{"compound": "WMoS3Se", "space_group": "P3m1", "method": "DFT (PBE)", "calculated bandgap [eV]": 0.74}